First-principles data

tetragonal scandium hafnium antimonide ScHfSb [P4/nmm, tetragonal], tungsten substituting for scandium, 1/8 substitution / vdW-DF2 / energy of substitution: 2.56 eV
cubic intermetallic W₃Al [Pm3̄n, cubic], indium substituting for aluminum, 1/8 substitution / MACE-MPA-0 (machine-learned potential) / energy of substitution: 2.08 eV
orthorhombic palladium selenide Pd₃Se₂ [Cmcm, orthorhombic], bromine substituting for selenium (8-fold site), 1/12 substitution / r²SCAN+SOC (remark: doubtful: it includes the strain energy of another functional's geometry) / energy of substitution: 0.36 eV
triclinic LiZnBO₃ [P1̄, triclinic], germanium substituting for boron (site 2 of 2), 1/8 substitution / PBEsol / energy of substitution: 4.15 eV
hexagonal zirconium molybdenum boride Zr₂MoB₆ [P6/mmm, hexagonal], hafnium substituting for zirconium, 1/12 substitution / optB88-vdW (remark: doubtful: it includes the strain energy of another functional's geometry) / energy of substitution: 0.04 eV
rhombohedral intermetallic CaSn₂ [R3̄m, rhombohedral], indium substituting for tin (6-fold site), 1/16 substitution / rev-vdW-DF2 / energy of substitution: -0.06 eV
Ag2ZnSiO4 [Pc], Be substituting for Zn, 1 in 4 / PBEsol / energy of substitution: -2.49 eV
monoclinic Ga₂AlAsSb₂ [P2, monoclinic], tin substituting for antimony (site 3 of 3), 1/8 substitution / PBEsol / energy of substitution: 0.64 eV
Pt3Ag5 [P4/mmm], Cd substituting for Ag (site 2 of 3), 1 in 20 / r²SCAN+SOC (remark: doubtful: it includes the strain energy of another functional's geometry) / energy of substitution: -0.56 eV
tetragonal lutetium cobalt germanide LuCo₂Ge₂ [I4/mmm, tetragonal], gallium substituting for germanium, 1/10 substitution / optPBE-vdW / energy of substitution: 0.26 eV
orthorhombic ordered Sn₀.₂Si₀.₈ [Imm2, orthorhombic], indium substituting for tin, 1/10 substitution / PET-MAD-S 1.6 (machine-learned potential) / energy of substitution: 0.27 eV
Rb2Ag4S3 [C2/m], Br substituting for S (site 3 of 3), 1 in 12 / PET-OMat-S+D3(BJ) (machine-learned potential) / energy of substitution: -0.41 eV